First-principles data

O-precovered Ru(0001) (0.25 ML, hcp sites, 2×2), F atom (bonded to 3 Ru of the surface) of reacted SF4 (split into F3S (on Ru) and F (on Ru)), surface concentration Γ = 0.99 nm⁻²
functional: PBEsol ΔSCF on r2SCAN+rVV10 geometries
remark: not checked against measurements; other products may be lower
core-level F 1s binding-energy shift (relative to F bonded to S in gaseous SF4, a mean over 4 such atoms, after adding the adsorbate-free surface's work function): -5.41 eV